crystal & space group & case & method & remark & result \\
\hline
Mo2Pd5Ir & Amm2 & shear strain of +3.38% between the [100] and [001] directions & r2SCAN & - & mean NN distance 2.663 Å; shortest Mo–X distance (X in the first shell) 2.636 Å; longest Mo bond length in the first coordination shell 2.813 Å \\
GdSnC & P4/nmm & fixed GdSnO cell & PBEsol & - & mean NN distance 2.573 Å; average C-site bond length (4 nearest neighbors) 2.299 Å \\
ZnCd4SSe4 & Imm2 & shear strain of +3% between the [100] and [010] directions & HSE06 & - & mean NN distance 2.579 Å; shortest Cd–X distance (X in the first shell) 2.563 Å; longest Cd bond length in the first coordination shell 2.647 Å \\
Ba2LaNbO6 & I4/m & +1.6% [100] uniaxial strain, lateral dimensions fixed & HSE06 & - & mean NN distance 2.191 Å; shortest La–X distance (X in the first shell) 2.368 Å; longest La bond length in the first coordination shell 2.409 Å \\
Mo3ZrSe8 & P-3m1 & fixed Hf3ZrSe8 cell & r²SCAN+rVV10 & - & mean NN distance 2.630 Å; average Mo-site bond length (6 nearest neighbors) 2.610 Å \\
LiLu2RuO6 & P2_1/c & -2.4% [010] uniaxial strain, lateral dimensions fixed & HSE06 & - & mean NN distance 1.987 Å; shortest Lu–X distance (X in the first shell) 2.174 Å; longest Lu bond length in the first coordination shell 2.802 Å \\
ZrTe2 (zirconium ditelluride) & P6_3mc & fixed TiTe2 cell & rVV10 & - & mean NN distance 2.891 Å; average Zr-site bond length (6 nearest neighbors) 2.893 Å \\
Ga3PSb2 & P3m1 & fixed Ga3PAs2 cell & r2SCAN & - & mean NN distance 2.376 Å; average Sb-site bond length (4 nearest neighbors) 2.474 Å \\
Pb3ZnSTe3 & R3m & fixed Pb3CdSTe3 cell & HSE06 & doubtful: a control may not isolate what it is meant to, or may not be quite as described & mean NN distance 2.972 Å; average Zn-site bond length (6 nearest neighbors) 3.010 Å \\
ZrMoRu & I4mm & fixed ZrTaRu cell & r2SCAN & - & mean NN distance 2.777 Å; average Mo-site bond length (13 nearest neighbors) 2.980 Å \\
TaWN2 & Pmc2_1 & fixed TaNbN2 cell & r2SCAN & - & mean NN distance 2.015 Å; average W-site bond length (4 nearest neighbors) 2.018 Å \\
Na2LiAg3C6 & R32 & +2.25% uniaxial strain along [11-20], other dimensions held & r2SCAN & - & mean NN distance 1.753 Å; shortest Na–X distance (X in the first shell) 2.594 Å; longest Na bond length in the first coordination shell 2.617 Å \\
Al5P2As2Bi & R3m & -1.5% biaxial strain in the (0001) plane, other dimensions held & r2SCAN & - & mean NN distance 2.417 Å; shortest Al–X distance (X in the first shell) 2.351 Å; longest Al bond length in the first coordination shell 2.699 Å \\
SnGe2Si5 & P-42m & +2% [001] uniaxial strain, lateral dimensions fixed & r2SCAN & - & mean NN distance 2.430 Å; shortest Sn–X distance (X in the first shell) 2.551 Å; longest Sn bond length in the first coordination shell 2.551 Å \\
MgCd2S3 & P-3m1 & (0001) in-plane biaxial strain of +4.5%, no out-of-plane cell relaxation & r2SCAN & - & mean NN distance 2.756 Å; shortest Mg–X distance (X in the first shell) 2.725 Å; longest Mg bond length in the first coordination shell 2.725 Å \\
Ag2GeS2Te & Cmc2_1 & shear strain of +3% between the [010] and [001] directions & HSE06 & - & mean NN distance 2.386 Å; shortest S–X distance (X in the first shell) 2.195 Å; longest S bond length in the first coordination shell 2.584 Å \\